{"compound": "VTi5C4", "space_group": "C2/m", "system": "dilute solid solution of oxygen", "method": "r2SCAN", "solution energy of O on the C site [eV]": -5.60, "solution energy of O on the C site at saturation [eV]": 0.04, "relaxation volume of O on the C site [Å3]": -0.2}